DFT results

compound; space group; case; functional; remark; formation enthalpy [eV]
triclinic Ca3Ag4Al7; P-1; neutral oxygen interstitial, 28-atom supercell, referenced to the pure elements; r2SCAN+rVV10; doubtful: it includes the strain energy of another functional's geometry; -3.99
Cd6SSe4Te; Cm; neutral Cd vacancy (site 2 of 6), 36-atom cell, from the pure elements; DFT-PBEsol; -; 2.95
hexagonal Ca2AgZn2P3; P6_3/mmc; neutral silver vacancy, 48-atom supercell, referenced to the pure elements; PET-OMat-S (machine-learned potential); -; 0.09
IrCuB; Fdd2; neutral Cu interstitial, 24-atom cell, from the pure elements; vdW-DF3-opt1; doubtful: it includes the strain energy of another functional's geometry; 1.38
tetragonal RhPdZnGa; P4mm; neutral rhodium antisite on the palladium site, 32-atom supercell, referenced to the pure elements; vdW-DF2; doubtful: it includes the strain energy of another functional's geometry; -0.41
K3ZrTa2O9; P-3m1; neutral K vacancy (site 2 of 2), 45-atom cell, from the pure elements; SOGGA11; doubtful: it includes the strain energy of another functional's geometry; 2.96
CaCoGa6; P4/mmm; neutral Ca vacancy, 32-atom cell, from the pure elements; DFT-PBEsol; -; 2.66
monoclinic Mg2Pb3S4Se; C2/m; neutral magnesium antisite on the lead site (next to 3 S and 3 Se), 30-atom supercell, referenced to the pure elements; DFT-HSE06; doubtful: it includes the strain energy of another functional's geometry; -1.67
tetragonal Fe3Co4Pt; I4/mmm; neutral iron antisite on the cobalt site, 32-atom supercell, referenced to the pure elements; vdW-DF2; doubtful: it includes the strain energy of another functional's geometry; 0.14
monoclinic Y6BiSe5; C2/m; neutral nitrogen interstitial, 36-atom supercell, referenced to the pure elements; DFT-PBEsol; -; -1.29
HfPd5Cu2; C2/m; neutral Cu vacancy, 32-atom cell, from the pure elements; r2SCAN+SOC; doubtful: it includes the strain energy of another functional's geometry; 1.02
tetragonal Sr5Si2As; I4/mcm; neutral silicon vacancy, 32-atom supercell, referenced to the pure elements; DFT-HSE06; doubtful: it includes the strain energy of another functional's geometry; 2.17
rhombohedral Mn2FeTaO6; R3; neutral manganese vacancy (site 2 of 2), 40-atom supercell, referenced to the pure elements; DFT-PBEsol; -; 0.81
tetragonal MgYAu2; P4/mmm; neutral gold vacancy, 32-atom supercell, referenced to the pure elements; PET-OMat-S (machine-learned potential); -; 1.59
monoclinic TaW3S2Se6; Pm; neutral selenium vacancy (site 3 of 6), 24-atom supercell, referenced to the pure elements; DFT-HSE06; doubtful: it includes the strain energy of another functional's geometry; 2.55
trigonal Ti5NbAl2C4; P3m1; neutral niobium vacancy, 48-atom supercell, referenced to the pure elements; DFT-r2SCAN; -; 4.86
tetragonal CoNi2CuAl4; P4mm; neutral nickel vacancy (site 2 of 2), 32-atom supercell, referenced to the pure elements; DFT-PBEsol; -; 1.22
tetragonal Sr2MgPd3Ge4; P-4m2; neutral magnesium antisite on the palladium site (5-fold site), 30-atom supercell, referenced to the pure elements; r2SCAN+SOC; doubtful: it includes the strain energy of another functional's geometry; 1.06
Zr3SSe4Te; P3m1; neutral Te-on-Se antisite (site 3 of 4), 36-atom cell, from the pure elements; PET-MAD-S 1.6 (machine-learned potential); doubtful: it includes the strain energy of another functional's geometry; 0.84
monoclinic Pt5S2Se6Te2; Cm; neutral platinum vacancy (next to 4 Se and 2 Te), 30-atom supercell, referenced to the pure elements; r2SCAN+D3(BJ)-ATM+SOC; doubtful: it includes the strain energy of another functional's geometry; 2.76
BaAu2GaSi; P4/nmm; neutral Ba vacancy, 30-atom cell, from the pure elements; DFT-PBEsol; -; 3.58
tetragonal Sr4SnP; P4/mmm; neutral phosphorus vacancy, 24-atom supercell, referenced to the pure elements; PET-MAD-S 1.6 (machine-learned potential); -; 3.81
trigonal WAlN2; P3m1; neutral aluminum vacancy (site 1 of 2), 32-atom supercell, referenced to the pure elements; PET-OMat-S (machine-learned potential); -; 4.85
trigonal Pt3TeSSe4; P3; neutral tellurium antisite on the selenium site (site 2 of 2), 27-atom supercell, referenced to the pure elements; rMS-RPBEl; doubtful: it includes the strain energy of another functional's geometry; -0.07
triclinic TaW2CrN4; P1; neutral tungsten vacancy (site 2 of 2), 32-atom supercell, referenced to the pure elements; DFT-r2SCAN; doubtful: it includes the strain energy of another functional's geometry; -1.21
trigonal Nb3AlC2N2; P3m1; neutral nitrogen antisite on the carbon site (site 1 of 2), 32-atom supercell, referenced to the pure elements; OFR2; doubtful: it includes the strain energy of another functional's geometry; -2.00
Sc2In3Ga3N8; Cm; neutral Ga vacancy (site 3 of 3), 32-atom cell, from the pure elements; DFT-HSE06; doubtful: the cell, or its vacuum, may be too small for this result; 6.68
tetragonal ordered Sn0.375Ge0.625; P-4m2; neutral hydrogen interstitial, 32-atom cell, Sn-rich growth conditions; DFT-r2SCAN; -; 1.17
orthorhombic Mg2YAg; Cmcm; neutral magnesium vacancy, 32-atom supercell, referenced to the pure elements; DFT-r2SCAN; -; 1.56
trigonal Nb2W2STe7; P3m1; neutral lithium interstitial, 36-atom supercell, referenced to the pure elements; MACE-MPA-0 (machine-learned potential); doubtful: it includes the strain energy of another functional's geometry; -1.04
NbSnPt2S8; C2/m; neutral Sn interstitial, 24-atom cell, from the pure elements; TM; doubtful: it includes the strain energy of another functional's geometry; 0.91
trigonal Ti6Bi2N; P-3m1; neutral bismuth self-interstitial, 27-atom supercell, referenced to the pure elements; DFT-PBEsol; -; 4.72